Simulation summary

We ran r²SCAN+rVV10 on monoclinic Hf0.5Zr0.5O2, space group P21/c (zero pressure, one Hf16Zr16O64 SQS) (remark: not checked against measurements) and found that its BH is 180 GPa and its GH is 99 GPa.

When lanthanum–titanium co-doped tetragonal HfO2 (P42/nmc), on 12.5% and 6.25% of cation sites respectively, with 3.12% of O sites vacant as compensation (zero pressure, one Hf26La4Ti2O62 SQS) is calculated with r²SCAN+rVV10 (remark: not checked against measurements; the tetragonal cell is distorted, and is tetragonal only on average), the BH is 200 GPa and the GH is 70 GPa.

When Hf0.5Zr0.5O2 in the polar orthorhombic Pca2_1 structure doped with Ge at 3.12% of cation sites and containing uncompensated O vacancies at 1.56% of O sites (zero pressure, one Zr16Hf15GeO63 SQS) is calculated with hybrid DFT (HSE06) (remark: not checked against measurements), the BH is 198 GPa and the GH is 106 GPa.

When Ni-doped polar orthorhombic ZrO2 (Pca2₁) with Ni on 3.12% of cation sites and charge-compensating vacancies on 1.56% of O sites (zero pressure, one Zr31NiO63 SQS) is calculated with DFT (r2SCAN) (remark: not checked against measurements), the BH is 198 GPa and the GH is 99 GPa.

When Pca2₁ ZrO2 with 3.12% Ce on the cation sites (zero pressure, one Zr31CeO64 SQS) is calculated with hybrid DFT (HSE06) (remark: not checked against measurements), the BH is 208 GPa and the GH is 107 GPa.

We ran DFT (r2SCAN) on Pca2_1 HfO2:(Al,Ge) with 12.5% Al and 6.25% Ge on the cation sublattice and 3.12% charge-compensating V_O on the O sublattice (zero pressure, one Hf26Al4Ge2O62 SQS) (remark: not checked against measurements; the polar phase is strongly distorted; uncertain, as one strain is very soft) and found that its BH is 176 GPa and its GH is 71 GPa.

When polar orthorhombic (Pca21) ZrO2 with Sc on 6.25% of the cation sites, compensating vacancies on 1.56% of the O sites and uncompensated vacancies on 3.12% of the O sites (stress-free, one quasi-random Zr30Sc2O61 cell) is calculated with DFT-LDA (remark: not checked against measurements), the BH is 212 GPa and the GH is 98 GPa.

When Pca2_1 ZrO2:(Gd,Si) with 6.25% Gd and 3.12% Si on the cation sublattice and 1.56% charge-compensating V_O on the O sublattice (zero pressure, one Zr29Gd2SiO63 SQS) is calculated with DFT-LDA (remark: not checked against measurements), the BH is 215 GPa and the GH is 89 GPa.

When polar orthorhombic Hf0.5Zr0.5O2 (space group Pca2_1) with 12.5% of the cations replaced by Al and 12.5% by Nb (zero pressure, one Hf12Zr12Al4Nb4O64 SQS) is calculated with DFT-LDA (remark: not checked against measurements; uncertain, as one strain is very soft), the BH is 185 GPa and the GH is 92 GPa.

When polar orthorhombic (Pca21) HfO2 with Al on 3.12% of the cation sites and Nb on 3.12% of the cation sites (stress-free, one quasi-random Hf30AlNbO64 cell) is calculated with DFT-LDA (remark: not checked against measurements), the BH is 230 GPa and the GH is 116 GPa.

We ran r²SCAN+rVV10 on tetragonal (P42/nmc) ZrO2 with Zn on 9.38% of the cation sites and compensating vacancies on 4.69% of the O sites (stress-free, one quasi-random Zr29Zn3O61 cell) (remark: not checked against measurements; the tetragonal cell is distorted, and is tetragonal only on average) and found that its BH is 193 GPa and its GH is 78 GPa.

We ran DFT (PBEsol) on the ferroelectric orthorhombic phase of ZrO2 with 6.25% Ce on cation sites, the dopants filling neighbouring cation layers perpendicular to [010] one after another (fully relaxed Zr30Ce2O64 supercell) (remark: not checked against measurements) and found that its BH is 205 GPa and its GH is 99 GPa.

When layer-ordered aluminum-substituted HfO2 in the polar oIII phase (Pca2_1, 12.5 cat.% dopant filling consecutive cation planes in turn normal to a, compensated by V_O on 3.12% of the O sublattice) (fully relaxed Hf28Al4O62 supercell) is calculated with DFT-LDA (remark: not checked against measurements; uncertain, as one strain is very soft), the BH is 171 GPa and the GH is 85 GPa.

When polar orthorhombic HfO2 (space group Pca2_1) with 3.12% of the cations replaced by In and 3.12% by Nb (zero pressure, one Hf30InNbO64 SQS) is calculated with DFT-LDA (remark: not checked against measurements), the BH is 235 GPa and the GH is 118 GPa.

When Al-doped polar orthorhombic HfO2 (Pca2₁) with Al on 6.25% of cation sites and charge-compensating vacancies on 1.56% of O sites (zero pressure, one Hf30Al2O63 SQS) is calculated with DFT (PBEsol) (remark: not checked against measurements), the BH is 196 GPa and the GH is 89 GPa.

We ran r²SCAN+rVV10 on monoclinic (P21/c) ZrO2 with La on 6.25% of the cation sites, compensating vacancies on 1.56% of the O sites and uncompensated vacancies on 1.56% of the O sites (stress-free, one quasi-random Zr30La2O62 cell) (remark: not checked against measurements; the gap is narrow, which makes responses unsure) and found that its BH is 154 GPa and its GH is 85 GPa.

When monoclinic Hf0.5Zr0.5O2, space group P21/c, with La on 6.25% and Ta on 6.25% of cation sites (zero pressure, one Hf14Zr14La2Ta2O64 SQS) is calculated with r²SCAN+rVV10 (remark: not checked against measurements), the BH is 152 GPa and the GH is 87 GPa.

When Ca-doped polar orthorhombic Hf0.25Zr0.75O2 (Pca2₁) with Ca on 3.12% of cation sites and charge-compensating vacancies on 1.56% of O sites (zero pressure, one Zr24Hf7CaO63 SQS) is calculated with DFT (PBEsol) (remark: not checked against measurements), the BH is 206 GPa and the GH is 99 GPa.

We ran DFT (PBEsol) on polar orthorhombic HfO2 (space group Pca2_1) with 12.5% of the cations replaced by La and 6.25% by W (zero pressure, one Hf26La4W2O64 SQS) (remark: not checked against measurements) and found that its BH is 179 GPa and its GH is 84 GPa.

When Dy-doped polar orthorhombic ZrO2 (Pca2₁) with Dy on 18.8% of cation sites and charge-compensating vacancies on 4.69% of O sites (zero pressure, one Zr26Dy6O61 SQS) is calculated with hybrid DFT (HSE06) (remark: not checked against measurements; the polar phase is strongly distorted; a more distorted form of the stress-free polar phase is lower), the BH is 189 GPa and the GH is 81 GPa.

When Pca2_1 Hf0.5Zr0.5O2:(Ga,Sc) with 6.25% Ga and 6.25% Sc on the cation sublattice and 3.12% charge-compensating V_O on the O sublattice (zero pressure, one Hf14Zr14Ga2Sc2O62 SQS) is calculated with hybrid DFT (HSE06) (remark: not checked against measurements; the polar phase is strongly distorted; a more distorted form of the stress-free polar phase is lower), the BH is 189 GPa and the GH is 88 GPa.

We ran DFT (r2SCAN) on Eu-doped polar orthorhombic HfO2 (Pca2₁) with Eu on 12.5% of cation sites and charge-compensating vacancies on 3.12% of O sites (zero pressure, one Hf28Eu4O62 SQS) (remark: not checked against measurements) and found that its BH is 201 GPa and its GH is 91 GPa.

We ran DFT-LDA on polar orthorhombic ZrO2 (space group Pca2_1) with 3.12% of the cations replaced by Ga and 3.12% by Nb (zero pressure, one Zr30GaNbO64 SQS) (remark: not checked against measurements) and found that its BH is 216 GPa and its GH is 106 GPa.

We ran DFT (r2SCAN) on orthorhombic Pca2_1 ZrO2:Ca (3.12% of cation sites) with compensating vacancies on 1.56% and additional uncompensated vacancies on 3.12% of the O sites (zero pressure, one Zr31CaO61 SQS) (remark: not checked against measurements) and found that its BH is 197 GPa and its GH is 94 GPa.